DFT results

- bare Mo(110), band of the Al-C stretch of CH3 bonded to Al (mixed with the rock of CH3 bonded to Al; one mode per cell) at the reacting site after the step AlMe2(OiPr) → AlMe(OiPr)* + Me*, 1.1 nm² cell: PBEsol (remark: the product may have lower forms) mean length of the stretching bonds 1.966 Å
- aminated monoclinic-phase HfO₂(001) surface with 3.8 nm⁻² bridging NH₂ plus 3.8 nm⁻² bridging OH, band of the Mo-Cl stretch of Cl bonded to Mo (mixed with the skeletal bend at Hf bonded to N and six O; one mode per cell) at the reacting site after the step N-H* + MoO2Cl2 → N-MoO2Cl* + HCl, simulation cell of 1.1 nm²: r2SCAN+rVV10 (remark: the product may have lower forms) mean length of the stretching bonds 2.360 Å, Cartesian force constant between the bond's two atoms (along the bond) 7.5 eV/Å²
- uncovered (0001) face of ruthenium, band of the Ru-C stretch of C bonded to O and Ru (one mode per cell) at the reacting site before the step W(CO)5* → W(CO)4* + CO* (earlier: W(CO)6 dissociates at its bond to CO), simulation cell of 1.0 nm²: rev-vdW-DF2 mean length of the stretching bonds 1.894 Å
- otherwise pristine 2×1-reconstructed silicon (001) surface, band of the Si-H stretch of SiH bonded to two Ge and Si (one mode per cell) at the reacting site after the step SiH2* → SiH* + H* (bridging neighbouring atoms of two dimers in one row (Ge and Ge)), simulation cell of 2.4 nm²: r2SCAN+rVV10 (remark: the product may have lower forms) mean length of the stretching bonds 1.505 Å, Cartesian force constant between the bond's two atoms (along the bond) 15.3 eV/Å²
- α-cristobalite SiO₂(101) with a single-silanol density of 4.9 nm⁻², band of the O-H stretch of OH bonded to Si (the higher in wavenumber of 2 such; one mode per cell) at the reacting site after the step O-SiMe3* + Al2Me6 → O-Al2Me5* + SiMe4 (earlier: SiMe3(NMe2) binds at O-H and loses NMe2 as HNMe2), simulation cell of 1.6 nm²: rev-vdW-DF2 (remark: the product may have lower forms) mean length of the stretching bonds 0.970 Å
- NH₂/NH-terminated β-Si₃N₄(0001) (6.0 NH₂ nm⁻², 6.0 NH nm⁻²), band of the symmetric C-H stretch of CH3 bonded to N (3 modes per cell) at the reacting site before the step N-Hf(NH2)(NMe2)2* + NH3 → N-Hf(NH2)2(NMe2)* + HNMe2 (earlier: Hf(NMe2)4 binds at N-H and loses NMe2 as HNMe2, then NH3 replaces the grafted group's NMe2 with NH2, releasing HNMe2), simulation cell of 1.5 nm²: rev-vdW-DF2 mean length of the stretching bonds 1.113 Å
- hydroxylated α-Al2O3(0001), with 15.3 bridging OH per nm², band of the C-C stretch of CH bonded to two C and Hf (mixed with the bend of CH bonded to two C and Hf; C-C stretch of CH3 bonded to C; the 4th highest in wavenumber of 4 such; one mode per cell) at the reacting site after the step O-H* + Hf(MeCp)2Me(OMe) → O-Hf(MeCp)2(OMe)* + CH4, 1.4 nm² cell: rev-vdW-DF2 (remark: the product may have lower forms) mean length of the stretching bonds 1.419 Å
- amorphous InGaZnO4 with 6.9 OH per nm², band of the W-F stretch of F bonded to W (the highest in wavenumber of 3 such; one mode per cell) at the reacting site before the step O-WF5* + H2O → O-WF4(OH)* + HF (earlier: WF6 binds at O-H and loses F as HF), 1.2 nm² cell: r2SCAN+rVV10 (remark: one small patch, and a learned potential made the glass) mean length of the stretching bonds 1.863 Å, Cartesian force constant between the bond's two atoms (along the bond) 24.6 eV/Å²
- uncovered (111) face of iridium, band of the antisymmetric C-H stretch of CH3 bonded to N (2 modes per cell) at the reacting site after the step SiMe3* → SiMe2* + Me* (earlier: SiMe3(NMe2) dissociates at its bond to NMe2), simulation cell of 1.0 nm²: PBEsol (remark: the product may have lower forms) mean length of the stretching bonds 1.106 Å
- Si₀.₅Ge₀.₅(100) with OH at each dimer's Si site and H at its Ge site, arranged on alternate sides of the dimer row, band of the antisymmetric Si-O stretch of O bonded to two Si (one mode per cell) at the reacting site after the step O-H* + SiMe3(NMe2) → O-SiMe3* + HNMe2, simulation cell of 1.2 nm²: rev-vdW-DF2 (remark: one random arrangement of the alloy; the product may have lower forms) mean length of the stretching bonds 1.655 Å
- Ge(111):H with one H on every atop site, band of the symmetric Si-C stretch of CH3 bonded to Si (one mode per cell) at the reacting site after the step Ge-H* + SiMe3(NMe2) → Ge-SiMe3* + HNMe2, simulation cell of 1.2 nm²: r2SCAN+rVV10 (remark: the product may have lower forms) mean length of the stretching bonds 1.869 Å, Cartesian force constant between the bond's two atoms (along the bond) 14.4 eV/Å²